First-principles data

Ba₂FeTaO₆ (barium iron tantalate) [P4/mmm] was studied in SevenNet-0 (machine-learned potential), where its incompressibility equals 140 GPa. Within PET-MAD-S 1.6 (machine-learned potential), In4Al2As5N [Cm] is found to have an incompressibility of 66 GPa.